DFT results

[PBE0-D3(BJ)] gaseous GeCl(OH)3: Ge-Cl distance (centre to ligand) = 2.144 Å, Ge-O distance (centre to ligand) = 1.742 Å, intrinsic atomic orbital charge on the central Ge = 1.55 e, Bader charge on the central Ge = 2.39 e
[PBE0-D3(BJ)] gaseous GeCl2(NMe3): Ge-Cl distance (centre to ligand) = 2.245 Å, Ge-N distance (centre to ligand) = 2.204 Å, intrinsic atomic orbital charge on the central Ge = 0.50 e, Bader charge on the central Ge = 1.11 e
[ωB97X-D3(BJ)] gaseous GeCl2(py)⁺, doublet, cation of: dichloro(pyridine)germanium: Ge-Cl distance (center to ligand) = 2.111 Å, Ge-N distance = 1.976 Å, Cl-Ge-Cl angle = 113 degrees, smallest Cl-Ge-N angle = 103 degrees, largest Cl-Ge-N angle = 104 degrees
[PBE0-D3(BJ)] gaseous GeCl2(OH2): Ge-Cl distance (centre to ligand) = 2.242 Å, Ge-O distance (centre to ligand) = 2.232 Å, intrinsic atomic orbital charge on the central Ge = 0.62 e, Bader charge on the central Ge = 1.18 e
[ωB97X-D3(BJ)] first-order saddle point along the gas-phase abstraction path from GeCl4 + SiH3 to GeCl3 + SiH3Cl, on the doublet potential energy surface: Ge-Cl distance (breaking bond) = 2.26 Å, Ge-Cl Mayer bond order (breaking bond) = 0.81, Si-Cl distance (forming bond) = 2.56 Å, Si-Cl Mayer bond order (forming bond) = 0.38
[ωB97X-D3(BJ)] post-reactive complex for GeCl4 + AlI3 → GeCl3I + AlClI2 (ligand exchange, gas phase), singlet spin state: Ge-Cl distance (bond that the reaction breaks) = 3.65 Å, Ge-Cl Mayer bond order (bond that the reaction breaks) = 0.04, Al-I distance (bond that the reaction breaks) = 4.23 Å, Al-I Mayer bond order (bond that the reaction breaks) = 0.00, Ge-I distance (bond that the reaction forms) = 2.42 Å, Ge-I Mayer bond order (bond that the reaction forms) = 1.20
[ωB97X-D3(BJ)] gaseous GeCl2(OiPr)⁻, singlet, anion of: dichloro(isopropoxo)germanium: Ge-Cl distance (center to ligand) = 2.336 Å, Ge-O distance = 1.824 Å, Cl-Ge-Cl angle = 95 degrees, Cl-Ge-O angle = 97 degrees
[B3LYP-D4/C-PCM] first intermediate in the aqueous cleavage of the Ge-Cl bond of Ge(OH)3-Cl by H3PO4, 3 further explicit waters, etchant at 1 mol/L, associative path; at this point: adduct: Ge-Cl distance (bond to the leaving group) = 2.366 Å
[ωB97X-D3(BJ)] gaseous GeClBr⁺, doublet, cation of: bromochlorogermylene: Ge-Cl distance = 2.068 Å, Ge-Br distance = 2.218 Å, Br-Ge-Cl angle = 120 degrees
[ωB97X-D3(BJ)] first-order saddle point on the gas-phase ligand-exchange pathway from GeCl4 + Al(C2H5)3 to GeCl3CH2CH3 + Al(C2H5)2Cl, reaction path with 2S+1 = 1: Ge-Cl distance (breaking bond) = 2.23 Å, Ge-Cl Mayer bond order (breaking bond) = 0.75, Al-C distance (breaking bond) = 2.05 Å, Al-C Mayer bond order (breaking bond) = 0.72, Ge-C distance (forming bond) = 2.54 Å, Ge-C Mayer bond order (forming bond) = 0.36